DFT results

Task: estimate the PBE0-D3(BJ)/SMD//B3LYP-D4 result for Si–Si bond cleavage in the SiGe cluster model Si(GeH3)(SiH3)(OH)-SiH3 by HF2⁻ in aqueous solution (3 further explicit waters, etchant at 1 mol/L, associative path) (remark: this method missed its lab check; the change with temperature is unreliable; rough, as its top isn't a saddle).
Answer: log10 of the Eyring rate constant per bond (s⁻¹) at 80 °C and 1 M etchant -0.4

Task: estimate the PBE0-D3(BJ)/SMD//B3LYP-D4 result for the aqueous cleavage of the Si-O bond of Si(OH)3-OAl(OH)3⁻ (a cluster model of a silicate of Al) by HF with H3O⁺ (3 further explicit waters, etchant at 1 mol/L, its parts already together, associative path) (remark: this method missed its lab check; the change with temperature is unreliable; the metal has fewer neighbors than in many solids, so may react far more easily than its film; the metal may hold too few waters; forms with a further bridge, which can be much lower, were left out).
Answer: base-10 logarithm of the per-bond Eyring rate in s⁻¹ at 80 °C and a pre-associated etchant concentration of 1 mol L⁻¹ 3.6

Task: estimate the LC-ωPBE-D3(BJ)/SMD//B3LYP-D4 result for the silicon nitride wet-etch step in which aqueous HF with H3PO4 breaks the Si-N bond of the model cluster Si(NH2)2F-NHSiH3 (3 further explicit waters, etchant at 1 mol/L, its parts already together, associative path) (remark: this method missed its lab check; the change with temperature is unreliable; probably overstates the barrier, as another protonated group would leave first; ωB97M-V's Si-N barriers are far below those from measured etch rates).
Answer: base-10 logarithm of the per-bond Eyring rate in s⁻¹ at 80 °C and a pre-associated etchant concentration of 1 mol L⁻¹ 6.3 and base-10 logarithm of the per-bond Eyring rate in s⁻¹ at 160 °C and a pre-associated etchant concentration of 1 mol L⁻¹ 7.7

Task: estimate the LC-ωPBE-D3(BJ)/SMD//B3LYP-D4 result for the aqueous cleavage of the Ge-Sn bond of Ge(OH)3-SnH3 (a cluster model of GeSn) by water (3 further explicit waters, in pure water, associative path) (remark: this method missed its lab check; the change with temperature is unreliable).
Answer: log10 of the pseudo-first-order Eyring rate constant per bond in s⁻¹ at 80 °C in pure water -9.5 and log10 of the pseudo-first-order Eyring rate constant per bond in s⁻¹ at 160 °C in pure water -7.2

Q: What does ωB97M-V/C-PCM//B3LYP-D4 give for the aqueous oxidation of the Ge-Si bond of Ge(OSiH3)(SiH3)2-SiH3 (a cluster model of SiGe under its native oxide) by peracetic acid (3 further explicit waters, etchant at 1 mol/L, multistep oxidation) (remark: this method missed its lab check; the change with temperature is unreliable; ωB97M-V's barriers for Ge and SiGe are far above those from measured etch rates)?
A: The log10 of the Eyring rate constant per bond (s⁻¹) at 80 °C and 1 M etchant is -2.3.

Task: estimate the r²SCAN-D4/SMD//B3LYP-D4 result for OH⁻-mediated Ga–O bond scission in the Ga2O3 model cluster Ga(OH)2(H2O)-OGa(OH)2(H2O) in water (3 further explicit waters, etchant at 1 mol/L, hydrolysis) (remark: this method missed its lab check; the change with temperature is unreliable; the metal has fewer neighbors than in many solids, so may react far more easily than its film; the metal may hold too few waters; ωB97M-V's barriers on metals are below measured ones; forms with a further bridge, which can be much lower, were left out).
Answer: log10 of the Eyring rate constant per bond (s⁻¹) at 80 °C and 1 M etchant 8.9

Task: estimate the LC-ωPBE-D3(BJ)/SMD//B3LYP-D4 result for the Si–Ge bond-breaking step in the wet etching of SiGe (modeled by the Si(GeH3)(OH)2-GeH3 cluster) by aqueous HO2⁻ with retention of the etchant's O–O bond (3 further explicit waters, etchant at 1 mol/L, associative path) (remark: this method missed its lab check; the change with temperature is unreliable; ωB97M-V's barriers for Ge and SiGe are far above those from measured etch rates).
Answer: log10 of the Eyring rate constant per bond (s⁻¹) at 80 °C and 1 M etchant 6.2

Q: What does ωB97M-V/C-PCM//B3LYP-D4 give for HF-induced cleavage of the Si–H bond in a Si(OSiH3)3-H cluster representing native silicon oxide in water (3 further explicit waters, etchant at 1 mol/L, associative path) (remark: this method missed its lab check; the change with temperature is unreliable)?
A: The log10 of the Eyring rate constant per bond (s⁻¹) at 80 °C and 1 M etchant is -2.3.

Q: What does LC-ωPBE-D3(BJ)/SMD//B3LYP-D4 give for HF2⁻-mediated Si–O bond scission in the SiO2 model cluster Si(OH)3-OSi(OH)F2 in water (3 further explicit waters, etchant at 1 mol/L, associative path) (remark: this method missed its lab check; the change with temperature is unreliable)?
A: The log10 of the Eyring rate constant per bond (s⁻¹) at 80 °C and 1 M etchant is 5.3.

Q: What does r²SCAN-D4/SMD//B3LYP-D4 give for F⁻-induced Ge-Ge bond breaking in Ge(GeH3)(OH)2-GeH3 (a germanium cluster model) in water (3 further explicit waters, etchant at 1 mol/L, direct path with no adduct) (remark: this method missed its lab check; the change with temperature is unreliable; ωB97M-V's barriers for Ge and SiGe are far above those from measured etch rates)?
A: The log10 of the Eyring rate constant per bond (s⁻¹) at 80 °C and 1 M etchant is -3.8.

Q: What does LC-ωPBE-D3(BJ)/SMD//B3LYP-D4 give for Si-F hydrolysis of Si(SiH3)3-F by H2O (halogen-etched Si cluster model, aqueous) (3 further explicit waters, in pure water, associative path) (remark: this method missed its lab check; the change with temperature is unreliable)?
A: The log10 of the pseudo-first-order Eyring rate constant per bond in s⁻¹ at 80 °C in pure water is 0.2 and the log10 of the pseudo-first-order Eyring rate constant per bond in s⁻¹ at 160 °C in pure water is 0.9.

Q: What does r²SCAN-D4/SMD//B3LYP-D4 give for Si-N hydrolysis in Si(NH2)2F-NHSiH3 (SiN cluster model, aqueous, F⁻-assisted) (3 further explicit waters, etchant at 1 mol/L, associative path) (remark: this method missed its lab check; the change with temperature is unreliable; probably overstates the barrier, as another protonated group would leave first; ωB97M-V's Si-N barriers are far below those from measured etch rates)?
A: The log10 of the Eyring rate constant per bond (s⁻¹) at 80 °C and 1 M etchant is 2.6.

Task: estimate the DLPNO-CCSD(T)/CBS//B3LYP-D4 plus ωB97M-V/SMD solvation result for HF-mediated Si–N bond breaking with H3O⁺ participation in the Si(NH2)2(OH)-NH2 cluster model of SiN_x in aqueous media (3 further explicit waters, etchant at 1 mol/L, its parts already together, associative path) (remark: this method missed its lab check; the change with temperature is unreliable; another path, with a much lower barrier, may be taken instead; ωB97M-V's Si-N barriers are far below those from measured etch rates).
Answer: base-10 logarithm of the per-bond Eyring rate in s⁻¹ at 80 °C and a pre-associated etchant concentration of 1 mol L⁻¹ 5.7

Q: What does ωB97M-V/C-PCM//B3LYP-D4 give for the wet-etch step in which aqueous F⁻ breaks the Ge-H bond of the germanium model cluster GeH(GeH3)2-H (1 further explicit water, etchant at 1 mol/L, direct path with no adduct) (remark: this method missed its lab check; the change with temperature is unreliable; with so few waters the separated reactants lie too high, so the etchant seems too reactive; ωB97M-V's barriers for Ge and SiGe are far above those from measured etch rates)?
A: The log10 of the Eyring rate constant per bond (s⁻¹) at 80 °C and 1 M etchant is -12.1.

Task: estimate the LC-ωPBE-D3(BJ)/SMD//B3LYP-D4 result for the reaction Si(OH)F2-SiH3 + H2O (Si-Si cleavage, aqueous, Si cluster model) (3 further explicit waters, in pure water, associative path) (remark: this method missed its lab check; the change with temperature is unreliable).
Answer: log10 of the pseudo-first-order Eyring rate constant per bond in s⁻¹ at 80 °C in pure water -4.6 and log10 of the pseudo-first-order Eyring rate constant per bond in s⁻¹ at 160 °C in pure water -2.9

Task: estimate the ωB97M-V/C-PCM//B3LYP-D4 result for Si–O bond cleavage in SiF3-OSiH3 (a cluster model of SiO2) by aqueous F⁻ in the presence of NH4⁺ (3 further explicit waters, etchant at 1 mol/L, its parts already together, associative path) (remark: this method missed its lab check; the change with temperature is unreliable).
Answer: base-10 logarithm of the per-bond Eyring rate in s⁻¹ at 80 °C and a pre-associated etchant concentration of 1 mol L⁻¹ 6.3